Calculations on an N atom (in C8H24N4Ta; bonded to 2 C and Ta; accepting an H bond from N; one of 4 alike) of the adsorbed product of the step N-H* + Ta(NMe2)5 → N-Ta(NMe2)4* + HNMe2 on β-Si3N4(0001) slab terminated by 6.0 NH2 and 6.0 NH per square nanometer of surface (coverage 0.67 per nm²) with r²SCAN ΔSCF on r²SCAN+rVV10 geometries (remark: not checked against measurements; the product may have lower forms) yield a nitrogen 1s core-level binding-energy shift relative to N bonded to 2 C and Ta in gaseous Ta[N(CH3)2]5, mean of 5 atoms of this kind of -1.25 eV, an initial-state term of the N 1s BE shift, ref. N bonded to 2 C and Ta in gaseous Ta(NMe2)5 (average of 5 such atoms) of -0.40 eV and a final-state effect in the N 1s core-level binding energy shift with respect to N coordinated to 2 C and Ta in gas-phase PDMAT, averaged over 5 such atoms of -0.85 eV.